CaTi2O4 (Cmcm) by r2SCAN => bulk modulus 195 GPa
Ba2Pd intermetallic (Pnma, No. 62) by PBEsol => bulk modulus 22 GPa
AgCdVO4 (silver cadmium vanadium oxide) (Pnma, No. 62) by r²SCAN+rVV10 => bulk modulus 111 GPa
B1 Cu2 Ga1 O5 (P21/c, No. 14) by r²SCAN+U => bulk modulus 163 GPa
Nd6NpO12 (neodymium neptunium oxide) (R-3, No. 148) by r2SCAN => bulk modulus 137 GPa
Cd1 In4 P4 Se1 (I-4, No. 82) by r²SCAN+rVV10 => bulk modulus 65 GPa
ZrNb2C3 (zirconium niobium carbide) (P-3m1, No. 164) by r2SCAN => bulk modulus 284 GPa
BaSr5O6 (barium strontium oxide) (C2/m, No. 12) by r²SCAN+rVV10 => bulk modulus 93 GPa
Mg3In2S6 (magnesium indium sulfide) (R3, No. 146) by PBEsol => bulk modulus 34 GPa
Ca1 Fe1 O10 Si4 (P4/ncc, No. 130) by r²SCAN+U => bulk modulus 105 GPa
Co4InO8 (cobalt indium oxide) (F-43m, No. 216) by r²SCAN+U => bulk modulus 164 GPa
As1 S2 Sb2 (C2/m, No. 12) by r²SCAN+rVV10 => bulk modulus 34 GPa
Cd6RhO8 (Fm-3m) by r2SCAN => bulk modulus 133 GPa
Sc2CoP (scandium cobalt phosphide) (Amm2, No. 38) by r2SCAN => bulk modulus 107 GPa
Hf2NbAl intermetallic (P4/mmm, No. 123) by r2SCAN => bulk modulus 121 GPa
PdTl2 intermetallic (I4/mcm, No. 140) by r2SCAN => bulk modulus 66 GPa
Zr3InN (Cmcm) by r2SCAN => bulk modulus 134 GPa
Ca4Bi2O9 (calcium bismuth oxide) (P-3c1, No. 165) by r2SCAN => bulk modulus 110 GPa
Ag2 Cd1 S1 Si1 Te3 (Cm, No. 8) by r²SCAN+rVV10 => bulk modulus 47 GPa
Y12Ni6Zn intermetallic (Im-3, No. 204) by r2SCAN => bulk modulus 56 GPa
MoRuBe intermetallic (Ima2, No. 46) by r²SCAN+rVV10 => bulk modulus 269 GPa
Zn2SnSe4 (I-42m) by r2SCAN => bulk modulus 37 GPa
ordered PtSe0.5S0.5 (P-4m2, No. 115) by r2SCAN => bulk modulus 130 GPa
Mn (Im-3m) by r2SCAN => bulk modulus 80 GPa; vs experiment: Mn (I-43m): bulk modulus = 118 GPa (293 K)
Bi1 Sb3 Se6 (P21/m, No. 11) by r²SCAN+rVV10 => bulk modulus 30 GPa
NbCoSi (niobium cobalt silicide) (Pnma, No. 62) by r2SCAN => bulk modulus 235 GPa
Hf2 O5 S2 Y2 (I4/mmm, No. 139) by r2SCAN => bulk modulus 142 GPa
Fe3 Li4 Ni1 O16 P4 (Pm, No. 6) by r²SCAN+U => bulk modulus 102 GPa
KTlPb intermetallic (Imma, No. 74) by r2SCAN => bulk modulus 23 GPa
As1 Nb5 Si2 (I4/mcm, No. 140) by r2SCAN => bulk modulus 201 GPa
Cu4TiTe4 (copper titanium telluride) (P-43m, No. 215) by r2SCAN => bulk modulus 61 GPa
Nb2Rh5 intermetallic (Cmmm, No. 65) by r2SCAN => bulk modulus 264 GPa